First-principles data

r2SCAN+rVV10 predicts that Cr2Pd3Pt5 (Pm) (ferromagnetic (001) sheets with alternating magnetization) has a density of electronic states g(E) within roughly 0.2 eV on either side of the Fermi level of 1.115 states/eV per atom, a maximum site-projected spin moment of 3.235 μ_B and an energy referenced to the state obtained from a ferromagnetic (FM) initial guess of -149.1 meV per Cr atom. rSCAN predicts that trigonal BaSi2 (P-3m1) (+1.6% uniaxial strain along [11-20], other dimensions held) has a density of electronic states g(E) within roughly 0.2 eV on either side of the Fermi level of 0.287 states/eV per atom and an average electron speed at the Fermi level of 5.756 10⁵ m/s. HSEsol predicts that La2InO2 (I4/mmm) (under biaxial strain of -1.6% in the (001) plane) has a density of electronic states g(E) within roughly 0.2 eV on either side of the Fermi level of 0.511 states/eV per atom, an E_strained − E_unstrained of 4.211 meV/atom and a mean in-plane stress σ_∥ (positive = tensile) of -1.943 GPa. r²SCAN gives Au6InAl (P4/mmm) (with the lattice vectors of Pt6InAl) a density of electronic states g(E) within roughly 0.2 eV on either side of the Fermi level of 0.271 states/eV per atom.